DFT results

C11H17NO9Zn (P1, no. 1) by r²SCAN+rVV10 => avg. Bader vol. (N) 13.2 Å3, avg. Bader vol. (H) 3.9 Å3, avg. Bader vol. (Zn) 9.4 Å3, avg. Bader vol. (C) 8.8 Å3, avg. Bader vol. (O) 17.2 Å3
C7H6ClNO2 (P-1, no. 2) by r²SCAN+rVV10 => electron m* at 12° relative to the a axis 3.4 m_0, electron effective mass at 19° from the normal to the ac plane 13 m_0, electron effective mass along a direction 15° from [001] 36 m_0
Mg30CoNbO32 (P4/mmm, no. 123) by r²SCAN+U => formation energy from the elements -2.93 eV atom⁻¹
V2RhIr (Cmmm, no. 65) by DFT-r2SCAN => total magnetic moment per atom 0.00 μ_B/atom
perovskite ScCrO3 by r²SCAN+U shifted to the HSE06 gap => na(589 nm) 2.25, nb(589 nm) 2.19, refractive index n in the crystallographic c direction at λ = 589 nm 2.22
LiAuSe (Fddd, no. 70) by DFT-r2SCAN => avg. Bader vol. (Li) 3.9 Å3, avg. Bader vol. (Au) 28.0 Å3, avg. Bader vol. (Se) 32.7 Å3
Ba2NdRuO6 (C2/m, no. 12) by r²SCAN shifted to the HSE06 gap (remark: 4f levels left out) => calculated energy difference ΔE (absorption onset minus band gap) 0.64 eV, E_onset (direct absorption, α = 10/μm) 3.08 eV, coefficient of direct absorption for 589 nm light 0.00 per μm, ideal PCE at 0.5 μm absorber thickness (direct transitions only) 5.2 %
CsTl2MoCl6 (P21/c, no. 14) by r²SCAN+U+rVV10 => depth of the other spin channel's band edge below the valence band maximum 0.65 eV, fully spin-polarised energy range at the bottom of the conduction band 0.26 eV
RuRh5 (Cmmm) by DFT-r2SCAN => free-carrier plasma energy without interband screening 7.83 eV, smallest principal Drude plasma energy ħω_p 6.71 eV, first (lowest) plasmon energy 9.29 eV, plasmonic FOM (−Re ε/Im ε) at 633 nm 1.0, fraction of incident sunlight absorbed by an opaque specimen 17 %, T_lum (film thickness 10 nm) 9 %
L12 Pd3Ag by DFT-r2SCAN => optical reflectivity R at 450 nm 60 %, optical reflectivity R at 550 nm 63 %, optical reflectivity R at 633 nm 66 %, optical reflectivity R at 650 nm 66 %
KOsBr6 (C2/c, no. 15) by r²SCAN+rVV10 => effective electron mass at 6° to the [101] direction 1.3 m_0, effective electron mass at 12° to the [10−1] direction 3.0 m_0
La4IrPtAu2 (P2/m, no. 10) by DFT-r2SCAN => ε1 at 633 nm -19, ε″(633 nm) 16